Q: What does HSE06 give for Ir on Zr's site in monoclinic ZrO2 [P21/c] (charge 0, spin 1/2, about C1 symmetry, nucleus: Zr with 7 O at 2.05 to 2.26 Å, 3.2 Å from the atom with the most spin) (remark: hardly checked against measurements for such a metal; the isotropic part is numerically unsure by about 3 MHz; the isotropic part lacks core polarization)?
A: The smallest-magnitude principal value of the ⁹¹Zr hyperfine tensor is -14.1 MHz, the zirconium-91 principal hyperfine coupling (intermediate in magnitude) is -15.0 MHz and the ⁹¹Zr principal hyperfine coupling constant of largest magnitude is -18.8 MHz.